Calculations on cyclo[C(CH)CCCCH(O)]* → CHC(C)CH(O)CC* on Ir(100) with RPBE//rev-vdW-DF2 yield an activation energy from the adsorbed reactant of 0.81 eV.
With HSE06 on r2SCAN geometries, we obtain for an O atom (bonded to 3 In; 3.22 Å from the defect) at an O vacancy holding one H (charge +1; as H on metal; the missing O was bonded to 2 In and 2 Zn; nearest metals In at 1.9 Å, Zn at 2.0 Å, Zn at 2.4 Å, In at 2.6 Å and Ga at 3.5 Å) in amorphous In-Ga-Zn oxide (In:Ga:Zn = 5:1:3) (remark: such values missed their lab check; a learned potential made the glass) an oxygen-17 quadrupolar coupling C_Q of 5.27 MHz.
Calculations on an In atom (bonded to 6 O; to 5 O without the defect; 3.70 Å from the defect) at an O vacancy (charge +2; the missing O was bonded to 4 In; nearest metals In at 2.2 Å, In at 2.4 Å, In at 2.7 Å, In at 2.7 Å and In at 3.3 Å) in amorphous In-Ga oxide (In:Ga = 3:1) with DFT-r2SCAN (remark: not checked against measurements; a learned potential made the glass; includes a lasting rearrangement of the glass; without the cell's charged background, about 0.2 eV higher per unit of positive charge; with the core hole its sign may differ) yield an initial-state ΔBE(In 1s) vs. the In mean in the defect-free film of -0.04 eV and a change in the atom's initial-state In 1s binding energy on introducing the defect of -0.14 eV.
With RPBE//rev-vdW-DF2, we obtain for the reaction Co(iPr-amd)2* → Co(CH3CH(CH3)NC(CH3)NC(CH3)CH3)(iPr-amd)* + H* on Co/Si-terminated CoSi(100) precovered with 2.6 CH3 per nm² (1.56 nm² cell, iPr-amd: N,N'-diisopropylacetamidinate) (remark: the barrier may be far too high, as the path may not begin at the reactant's lowest pose; may be bound too weakly, as this method favours another spin) an E<sub>TS</sub> relative to the gas-phase reactant of 2.00 eV.
Calculations on the band of the O-H stretch of weakly hydrogen-bonded OH bonded to Si (the lower in wavenumber of 2 such; one mode per cell) at the reacting site before the step Zr-O-H* + HfCl4 → Zr-O-HfCl3* + HCl (earlier: ZrCl4 binds at O-H and loses Cl as HCl, then H2O replaces the grafted group's Cl with OH, releasing HCl (three times)) on SiO<sub>2</sub>(101) (α-cristobalite, 4.9 single silanols/nm²) (1.6 nm² per periodic cell) with r2SCAN+rVV10 yield a d<sub>avg</sub> of the bonds involved in the stretching mode of 0.969 Å, a longitudinal interatomic force constant (Cartesian IFC) of the bond of 46.9 eV/Å² and a H···O hydrogen-bond length of 2.30 Å.
Calculations on interstitial oxygen in amorphous indium gallium zinc oxide (In:Ga:Zn = 1:4:1) with DFT-HSE06 (remark: a learned potential made the glass; not checked against measurements; it may sooner change its charge at some sites; a lower hop is often missed) yield a standard deviation over sites of the lowest single-hop barrier (charge -2, the spare oxide ion moves on) of 0.33 eV.
With PBEsol (partly with r2SCAN force constants) + T-matrix and Boltzmann transport, we obtain for a Fe-on-Si substitution (Fe<sub>Si</sub>) in 3C-CSi in F-43m (q = +2, S = 2/2, without phonon–carrier scattering, n<sub>def</sub> = 1×10²⁰ cm⁻³) (remark: the same calculation in r2SCAN missed its lab check on dopants that give free carriers; the defect's scattering is probably a little low; leaves out scattering by the defect's spin or reorientation; from a small supercell, whose images affect the defect strongly) an average rate of phonon scattering by defects at 2 THz from bond-stiffness changes alone of 0.14 ns⁻¹, an average rate of phonon scattering by defects at 3 THz from bond-stiffness changes alone of 0.74 ns⁻¹, an average rate of phonon scattering by defects at 4 THz from bond-stiffness changes alone of 2.3 ns⁻¹, an average rate of phonon scattering by defects at 6 THz from bond-stiffness changes alone of 11 ns⁻¹, an average rate of phonon scattering by defects at 8 THz from bond-stiffness changes alone of 41 ns⁻¹ and an average rate of phonon scattering by defects at 12 THz from bond-stiffness changes alone of 70 ns⁻¹.
With HSE06-D3(BJ) on r2SCAN+rVV10 geometries, we obtain for one F atom on free-standing graphene with a four-atom hole (one C and its three neighbours) whose 6 rim atoms each carry one H (at its deepest site) a total spin magnetic moment of 1 Bohr magnetons.
Calculations on an ordered monolayer of the carboxylic acid C13H23F3O2 (R-COOH → RCOO* + ½ H2, R = 12,12,12-trifluorododecyl) on (0001) face of bare cobalt (1-molecule cell, 3.81 molecules/nm²) with rev-vdW-DF2 (remark: this kind of calculation missed its lab check; such tilts were far too large) yield an inclination of the molecular tails to the surface normal of 46 degrees.
With DFT-r2SCAN, we obtain for F trapped at a vacancy of N in Nb2N in P-31m (the lowest of the inequivalent N sites, F next to 6 Nb) (remark: not checked against measurements) a ZPE-uncorrected E<sub>bind</sub>(F_i–vacancy) with attraction taken as positive of 0.97 eV and an E<sub>b</sub> of interstitial F to the vacancy (with ZPE, E<sub>b</sub> > 0 for attraction) of 1.01 eV.
With r2SCAN with a full core hole, we obtain for the mean spectrum of 8 random O atoms in amorphous In-Ga-Zn-O (In:Ga:Zn = 10:1:1) (melt-quench model no. 6, without defects, 1 eV smearing, energy calibration from the experimental ZnO peak position) (remark: not checked against measurements; a learned potential made the glass) a cross section at the 1st of 2 maxima in the O K-edge NEXAFS spectrum of 0.95 Mb and a X-ray absorption cross-section σ at the 2nd of 2 O K-edge peaks of 0.74 Mb.
Calculations on a top La atom (originally bonded to 8 Cl) carrying 1 OH (the surface has 1 Cl fewer) on LaCl<sub>3</sub> (10-10) surface (1.96 nm² slab cell) with r2SCAN+rVV10 yield a Bader atomic charge of La of 2.16 e, a Σq_Bader over the ligands of -0.72 e, a displacement of the La atom away from the surface of -0.21 Å, a shortest La-surface bond distance, d<sub>min</sub> of 2.83 Å and a residual coordination number of the La atom to the surface of 7.
Calculations on the reaction Ru(acac)3* → Ru(CH3C(O)CC(CH3)O)(acac)2* + H* on Al-terminated RuAl(100) precovered with 11.2 H per nm² (1.61 nm² cell, acac: acetylacetonate) with r2SCAN+rVV10//rev-vdW-DF2 (remark: the same calculation in rev-vdW-DF2 missed its lab check on clean surfaces' barriers; the barrier may be far too high, as the path may not begin at the reactant's lowest pose) yield an activation energy from the adsorbed reactant of 2.37 eV.
With HSE06 ΔSCF on r2SCAN geometries, we obtain for Si on N's site next to Ti on Si's site in beta-Si3N4 in P63/m (charge +1, on the N site with 3 Si at 1.73 Å, atom: Si with 1 N at 2.02 Å, 2 Si at 2.21 Å and 1 Ti at 2.43 Å, part of the defect) (remark: such values missed their lab check; the frozen core may make Si's shifts 10 to 20% too large) a Si 2p binding energy shift with respect to the pristine bulk of -2.23 eV.
With LAK on r2SCAN geometries, we obtain for a Ga atom (bonded to 4 O; 3.57 Å from the defect) at an O vacancy holding two H (charge +2; as one H on metal and a hydroxyl; the missing O was bonded to 2 Ga and 1 Zn; nearest metals Zn at 1.7 Å, Ga at 1.8 Å, Ga at 3.0 Å, Ga at 3.1 Å and Ga at 3.6 Å) in amorphous Ga-Zn oxide (Ga:Zn = 1:1) (remark: such values missed their lab check; a learned potential made the glass; includes a lasting rearrangement of the glass) a ⁷¹Ga C_Q of -18.5 MHz.
With LAK on r2SCAN geometries, we obtain for α-Ga<sub>2</sub>O<sub>3</sub> (R-3c) containing 1.3×10²¹ cm⁻³ substitutional In on Ga sites (3.12% site fraction) (periodic dopants in charge state q = 0, undoped lattice parameters from r2SCAN, w/o SOC) (remark: not checked against measurements) a free carriers per dopant in the host bands of 0.00.